Calculated properties

PET-OMat-S (machine-learned potential) run on Li₃Bi (trilithium bismuthide) (space group P6₃/mmc), -1.6% uniaxial strain parallel to [0001] finished: energy relative to the unstrained cell = 1.157 meV/atom, uniaxial stress, positive in tension = -1.133 GPa